- Na2SbTe4Y [P2/m]: r2SCAN+rVV10 shifted to the HSE06 gap calculated absorption threshold measured from the band-gap energy 0.49 eV, energy at which direct absorption first reaches 10 per micrometre 2.17 eV, direct-transition absorption coefficient α(589 nm) 5.3 per μm, maximum theoretical PV efficiency for a 0.5-micrometer-thick absorber (direct absorption only) 18.4 %
- AgCr2O8Pa [I-4m2]: r2SCAN shifted to the HSE06 gap calculated absorption threshold measured from the band-gap energy 0.38 eV, energy at which direct absorption first reaches 10 per micrometre 3.13 eV, direct-transition absorption coefficient α(589 nm) 0.00 per μm, maximum theoretical PV efficiency for a 0.5-micrometer-thick absorber (direct absorption only) 12.3 %